First-principles data

crystal & system & theory & remark & result \\
\hline
CH3CCHCCH2* → CH2CCHCCH2* + H* on Al-terminated RuAl(100) with 7.4 Al/nm² preadsorbed & slab cell with a surface area of 1.07 nm² & rev-vdW-DF2 & not checked against measurements & ΔE of reaction with adsorbates at infinite separation 0.10 eV \\
bare monoclinic ZrO2(001) & surface Zr atom (bonded to 4 O, and to Cl of the adsorbate; 0.5 Å below the adsorbate-free surface's top heavy atom) beside reacted MoO2Cl2 (split into ClMoO2 (on O and Zr) and Cl (on Zr)), coverage 0.93 per nm² & r2SCAN on r2SCAN+rVV10 geometries & the surface is metastable, as it has a lower form; other products may be lower & ground-state partial charge on Zr from Bader analysis 2.58 e; q_Bader(Zr) with the core hole (hole charge included) 2.61 e \\
non-crystalline As2Se3 & one HF molecule, one amorphous cell, at the diffusion path's bottleneck, nearest atom 2.54 Å from its center in the gas-free matrix, minimum penetrant–matrix distance H–Se 2.44 Å & transition-state theory on r2SCAN+rVV10 & not checked against measurements; a learned potential made the glass; may hold only below about 10^3 Pa; uncertain by an order of magnitude or more; a real film may be far more permeable & log10 permeability coefficient (mol m⁻¹ s⁻¹ Pa⁻¹) for that cell at 25 °C, dilute gas -15.2 \\
second intermediate species formed when an aqueous HF2⁻ ion breaks the titanium–oxygen bond of the TiO2 model compound Ti(OH)3-OTi(OH)3 & 6 further explicit waters, etchant at 1 mol/L, a path on which the metal first binds the new group; at this point: with the bond whole and a new group other than water on the metal & B3LYP-D4/C-PCM & - & Ti–O_LG distance (LG: leaving group) 1.943 angstrom \\